Calculated properties

## Fr$_{2}$AgBiBr$_{3}$Cl$_{3}$ [Fmm2, No. 42]
DFT-HSE06 results
remark: doubtful: it includes the strain energy of another functional's geometry
mixing energy relative to Fr$_{2}$AgBiCl$_{6}$ and Fr$_{2}$AgBiBr$_{6}$ in the Fm$\bar{3}$m structure: 4.114 meV/atom